Calculated properties

PBE+D3(BJ) run on AlAuSe₂ (Pmn2₁), ultrathin sheet, 2 layers finished: ionization potential = 4.81 eV
r2SCAN run on La2ScAlO6 (R-3) (remark: doubtful) finished: directional harmonic mean hole mass ⟨1/m_h*⟩⁻¹ = 1.051 m_0
r2SCAN run on fluorite-type CuAl₂, neutral v_Cu, 24-atom cell, Al-rich finished: defect formation enthalpy ΔH_f = 1.26 eV
LDA run on TlSbPBr (R3m), (112̄0)-oriented surface, 7.9 Å film finished: ionization potential = 4.47 eV
Stillinger-Weber (force field) run on ordered Cd₀.₅Zn₀.₅Se (R3m), (112̄0)-oriented surface, 16.8 Å film finished: surface energy σ = 0.82 J m-2
PBEsol run on SnSi₃Ge₂N₈ (Pm) finished: V/N = 11.9 Å3/atom
LDA run on CsKNaAlH6 (F-43m) finished: V/N = 13.1 Å3/atom
PBE run on B₂AsSb (P3m1) finished: calculated band gap = 0.59 eV
PBEsol run on WMo (Cmmm), (010) surface, 11.2 Å film (remark: doubtful: it includes the strain energy of another functional's geometry) finished: surface energy σ = 3.47 J m-2
PBE+D3(BJ) run on Mo₂WTaSe₈ (P6̄m2) finished: DOS near E_F (about ±0.4 eV) = 0.203 states/eV per atom
r2SCAN run on pyrochlore yttrium zirconate, neutral v_Zr, 44-atom cell finished: average outward breathing displacement of the defect's nearest neighbours = 0.129 Å, greatest distance moved by any host atom = 0.245 Å
r2SCAN run on BaSrZr2O6 (I-42m) finished: electron band mass = 0.70 m_0
SevenNet-0 (machine-learned potential) run on TaNbAl6 (C2/m) finished: V/N = 16.0 Å3/atom
LDA run on ordered W₀.₂₅Mo₀.₇₅Se₂ (P6̄m2), Ta_Mo (site 2 of 2), 1 in 9 (remark: doubtful: it includes the strain energy of another functional's geometry) finished: energy of substitution = -0.31 eV
MACE-MPA-0 (machine-learned potential) run on ordered Al₀.₅Ga₀.₅N (R3̄m), neutral v_N, 28-atom cell, from the pure elements finished: defect formation enthalpy ΔH_f = 3.29 eV
PBE run on HgZnMgTe₃ (Imm2), (100)-oriented surface, 11.2 Å film (remark: doubtful: it includes the strain energy of another functional's geometry) finished: surface energy σ = 0.27 J m-2
PBE+D3(BJ) run on Bi4Te5Se (R3m) finished: V/N = 32.7 Å3/atom
PET-OMAD-S+D3(BJ) (machine-learned potential) run on rhombohedral antimony telluride (R3̄m), neutral Teᵢ, 35-atom cell, Sb-rich finished: defect formation enthalpy ΔH_f = 2.59 eV
PBE run on TaNbC2 (P-6m2) finished: elastic stiffness coefficient c33 = 597.1 GPa, elastic stiffness coefficient c44 = 83.82 GPa
PET-OMat-S (machine-learned potential) run on Sn₂Au₇Rb₃Cs (R3m) finished: bulk elastic modulus = 33 GPa
optB88-vdW run on W₃S₄Se₂ (Cm), ultrathin sheet, 2 layers (remark: doubtful) finished: ionization potential = 4.66 eV
HSE06 run on RuAs₄ (P2₁/c), (010)-oriented surface, 7.6 Å film finished: CBM depth below vacuum = 4.64 eV
PET-MAD-S 1.6 (machine-learned potential) run on Al2CS (R3m) finished: enthalpy of formation = -0.62 eV/atom
r2SCAN run on AlWN₂ (P3m1), (112̄0)-oriented surface, 7.4 Å film finished: DOS near E_F (about ±0.2 eV) = 0.141 states/eV per atom